First-principles data

Within r2SCAN+rVV10, the Ca5As3(0001) surface (space group P63/mcm, #193) (top layer half a layer of Ca, then Ca3As3) is found to have an E_surf of 0.75 J m⁻².
Within HSE06, the point defect v(S) in AgAlS2 (space group P3m1, #156) (remark: further charges may be stable; The perfect crystal gains by a distortion that a defect or a carrier set off in another calculation, so it is probably unstable at 0 K, and these numbers are for the undistorted form) is found to have a charge-state transition level (0/2+) referenced to the VBM of 1.77 eV and a charge-state transition level (0/2+) under the CBM of 1.08 eV.
Within r2SCAN+rVV10 with HSE06 band edges, vanadium at the Zn position in spinel Y2ZnSe4 (growth conditions most conducive to defect formation) (remark: further charges may be stable) is found to have a ΔH_f (E_F = E_VBM + E_g/2) of 0.30 eV.
F on S's site in MoS2 (space group P63/mmc) (in the growth that favours it most) was studied in r2SCAN+rVV10 with HSE06 band edges (remark: The perfect crystal gains by a distortion that a defect or a carrier set off in another calculation, so it is probably unstable at 0 K, and these numbers are for the undistorted form), where its formation energy E_f of the defect with charge +1 for a Fermi level at the top of the valence band equals 0.60 eV, its formation energy E_f of the defect with charge 0 for a Fermi level at the top of the valence band equals 1.36 eV and its formation energy E_f of the defect with charge -1 for a Fermi level at the top of the valence band equals 3.10 eV.
Within r2SCAN+U, Al/Mn site exchange in MnAlF5 (space group Cmcm, #63) (charge: 0) is found to have a formation energy of a close antisite pair of 1.59 eV.
Within HSE06, the point defect Ti(i) in rhombohedral BaTiO3 is found to have a charge-state transition level (3+/4+) referenced to the VBM of 2.23 eV, a charge-state transition level (3+/4+) under the CBM of 1.97 eV, a charge-state transition level (2+/3+) referenced to the VBM of 3.86 eV and a charge-state transition level (2+/3+) under the CBM of 0.35 eV.
Within r²SCAN, a dilute Ni solute in Pd3S (space group Cmcm) (remark: it replaces Pd) is found to have a solution energy referenced to the solute chemical potential at saturation of 0.25 eV and a ΔV of -4.6 Å³ per solute atom.
Within HSE06, the Sr2BN2I(001) surface (space group P21/m, #11) (top layer SrNI, then B, from the bulk band edges) is found to have an electron affinity χ of 1.24 eV.
Within r2SCAN+rVV10, the delta-Sb2Te(01-12) surface (top layer Sb, then Sb and Te) is found to have a vacuum work function of 4.45 eV.
The point defect P(Si) in Ba2SiSe4 (space group P21/m, #11) was studied in r2SCAN+rVV10 with HSE06 band edges (remark: further charges may be stable), where its free-to-bound emission linewidth at room temperature (hole capture in charge state -1) equals 0.47 eV.
Within r2SCAN+rVV10 with HSE06 band edges, the point defect Al(Si) in SiSeS (space group Cmmm, #65) (remark: further charges may be stable) is found to have a number of unpaired electrons in the 0 charge state of 1 and a number of unpaired electrons in the -1 charge state of 0.00.
C14H14N2Na2O5 (space group Pc, #7) was studied in r2SCAN+rVV10, where its shortest interatomic distance between layers equals 2.23 Å.
Within r²SCAN, the Ca4In2N(101) surface (space group I41/amd, #141) (top layer Ca, then CaN, Ca and In) is found to have an E_surf of 0.80 J m⁻².
The point defect Se(i) in B3 MgSe was studied in DD-RSH-CAM, where its charge-state transition level (+/2+) referenced to the VBM equals 0.96 eV, its charge-state transition level (+/2+) under the CBM equals 3.66 eV, its charge-state transition level (0/+) referenced to the VBM equals 1.10 eV, its charge-state transition level (0/+) under the CBM equals 3.53 eV, its charge-state transition level (2-/0) referenced to the VBM equals 4.09 eV and its charge-state transition level (2-/0) under the CBM equals 0.53 eV.
Within HSE06, a randomly substituted solid solution of (YxDy1−x)2O3 (x = 0.75) (space group Ia-3, #206) (remark: 4f levels left out) is found to have a computed smallest direct gap of 5.68 eV and a computed band gap bowing parameter of 0.01 eV.
The point defect N(O) in NaBa3TaO6 (space group R-3c, #167) was studied in DD-RSH-CAM (remark: further charges may be stable), where its charge-state transition level (2+/3+) referenced to the VBM equals 1.56 eV, its charge-state transition level (2+/3+) under the CBM equals 4.77 eV, its charge-state transition level (+/2+) referenced to the VBM equals 2.62 eV, its charge-state transition level (+/2+) under the CBM equals 3.72 eV, its charge-state transition level (0/+) referenced to the VBM equals 2.74 eV and its charge-state transition level (0/+) under the CBM equals 3.60 eV.
The point defect H(i) in Te2O5 (space group P21, #4) was studied in r2SCAN with HSE06 band edges, where its zero-phonon line (ZPL) for hole capture at q = -1 equals 1.82 eV, its E_rel (h⁺ capture at q = -1) equals 1.09 eV, its ⟨ħω⟩ (h⁺ capture, initial q = -1) equals 54 meV, its classical nonradiative hole-trapping barrier (defect charge -1 before capture) equals 0.12 eV, its luminescence band maximum for radiative capture of a hole by the defect with charge -1 equals 0.73 eV and its free-to-bound emission linewidth at room temperature (hole capture in charge state -1) equals 0.65 eV.
Within r²SCAN, the (100) surface of Mg6Bi2PN (space group Fm-3m) (ending in half a plane of Bi over Mg) is found to have an E_surf of 0.99 J m⁻².
Within r²SCAN, the point defect Be(In) in cubic In2O3 (remark: the host may rearrange around Be_In(+1)) is found to have a charge-state transition level (0/+) referenced to the VBM of 0.24 eV.
Within r²SCAN, the ZnTaO3(001) surface (space group P-1, #2) (top layer O, then TaO, from the bulk band edges) is found to have an electron affinity χ of 4.19 eV.
Within r2SCAN+rVV10, a random alloy of In0.892Al0.108P (space group F-43m) is found to have a mixing enthalpy ΔH_mix of 4.0 meV atom⁻¹, an interaction parameter Ω of 0.083 eV per shared site, a theoretical density of 4.55 g cm⁻³ and a relative volume deviation from Vegard's law of -0.2 %.
the WMo2O6(100) surface (space group P42/mnm, #136) (top layer O, then 2 O, from the bulk band edges) was studied in r2SCAN+U, where its electron affinity χ equals 5.14 eV.
the KYGeS4(001) surface (space group P21, #4) (top layer K, then S) was studied in r2SCAN+rVV10, where its E_surf equals 0.26 J m⁻².
The point defect v(Al) in monoclinic AlNbO4 (space group C2/m, #12) (growth conditions most conducive to defect formation) was studied in r2SCAN with HSE06 band edges (remark: further charges may be stable), where its ΔH_f (E_F = E_VBM + E_g/2) equals 4.56 eV.